Computed values

HISS run on vacant O site in amorphous In–Ga–Zn oxide (In:Ga:Zn = 3:1:1), 168-atom cell, configuration 2, Fermi energy at the conduction band edge, ½O₂ reference (remark: a learned potential made the glass; not checked against measurements) finished: combined formation (lowest) and long-range migration energy, E_f + Eb, in the +2 charge state = 3.54 eV
HSE06 run on interstitial H in amorphous Ga2O3, mean over samples, Fermi level at the conduction band minimum, against ½H2 (remark: a learned potential made the glass; the activation energy is too high, to judge by measurements) finished: combined formation (lowest) and long-range migration energy, E_f + Eb, in the +1 charge state = 1.18 eV
HISS run on interstitial H in amorphous Ga-Zn oxide (Ga:Zn = 5:1), 174-atom sample no. 1, Fermi level at the conduction band minimum, against ½H2 (remark: a learned potential made the glass; the activation energy is too high, to judge by measurements) finished: combined formation (lowest) and long-range migration energy, E_f + Eb, in the +1 charge state = 1.29 eV
DD-PBE0 run on amorphous indium gallium oxide (In:Ga = 1:2 in atomic ratio) with interstitial hydrogen, 180-atom cell, configuration 5, Fermi energy at the conduction band edge, ½H₂ reference (remark: a learned potential made the glass; the activation energy is too high, to judge by measurements) finished: combined formation (lowest) and long-range migration energy, E_f + Eb, in the +1 charge state = 1.06 eV
r²SCAN run on vacant O site in amorphous In–Zn oxide (In:Zn = 2:1), 168-atom cell, configuration 3, Fermi energy at the conduction band edge, ½O₂ reference (remark: a learned potential made the glass; not checked against measurements; corrected for the glass's own relaxation; a lower path may be missing) finished: combined formation (lowest) and long-range migration energy, E_f + Eb, in the +2 charge state = 2.29 eV
HISS run on interstitial H in amorphous In-Ga-Zn oxide (In:Ga:Zn = 2:2:1), 168-atom sample no. 8, Fermi level at the conduction band minimum, against ½H2 (remark: a learned potential made the glass; the activation energy is too high, to judge by measurements) finished: combined formation (lowest) and long-range migration energy, E_f + Eb, in the +1 charge state = 0.81 eV
HSE06 (relaxed in HSE06) run on vacant O site in amorphous In–Ga–Zn oxide (In:Ga:Zn = 3:2:1), 174-atom cell, configuration 8, Fermi energy at the conduction band edge, ½O₂ reference (remark: a learned potential made the glass; not checked against measurements) finished: combined formation (lowest) and long-range migration energy, E_f + Eb, in the +2 charge state = 3.52 eV
DD-PBE0 run on amorphous gallium zinc oxide (Ga:Zn = 1:1 in atomic ratio) with interstitial hydrogen, 162-atom cell, configuration 6, Fermi energy at the conduction band edge, ½H₂ reference (remark: a learned potential made the glass; the activation energy is too high, to judge by measurements) finished: combined formation (lowest) and long-range migration energy, E_f + Eb, in the +1 charge state = 1.46 eV
HISS run on hydrogen interstitial defect in amorphous In-Ga-Zn oxide of metal composition In:Ga:Zn = 4:2:3, 168-atom cell, configuration 5, Fermi energy at the conduction band edge, ½H₂ reference (remark: a learned potential made the glass; the activation energy is too high, to judge by measurements; the highest saddle's energy is only estimated) finished: combined formation (lowest) and long-range migration energy, E_f + Eb, in the +1 charge state = 0.60 eV
HISS run on oxygen vacancy, amorphous InGaZnO₄, 270 K/ps cooling, 168-atom cell, configuration 6, Fermi energy at the conduction band edge, ½O₂ reference (remark: a learned potential made the glass; not checked against measurements; the highest saddle's energy is only estimated) finished: combined formation (lowest) and long-range migration energy, E_f + Eb, in the +2 charge state = 4.14 eV
HSE06 run on an O vacancy in amorphous Ga-Zn oxide (Ga:Zn = 1:2), 156-atom sample no. 4, Fermi level at the conduction band minimum, against ½O2 (remark: a learned potential made the glass; not checked against measurements) finished: combined formation (lowest) and long-range migration energy, E_f + Eb, in the +2 charge state = 4.82 eV
HSE06 run on amorphous indium gallium oxide (In:Ga = 1:5 in atomic ratio) with interstitial hydrogen, 180-atom cell, configuration 2, Fermi energy at the conduction band edge, ½H₂ reference (remark: a learned potential made the glass; the activation energy is too high, to judge by measurements) finished: combined formation (lowest) and long-range migration energy, E_f + Eb, in the +1 charge state = 0.88 eV